When a free-standing (001) film of 6 cation layers cut from polar orthorhombic (Pca21) HfO2 (polar axis c, with 2 H2O taken up on each face per 26 Å² cell, faces named by its polarization as cut) is calculated with r2SCAN+rVV10 (remark: not checked against measurements; the film left that phase as it relaxed, and what it became depends on the search), the slab energy in excess of the bulk crystal and free H2O at 0 K, divided by the total area of both surfaces is -0.117 J m-2 and the energy with respect to the bulk monoclinic (P21/c) phase and isolated H2O at 0 K is 12.9 meV per cation.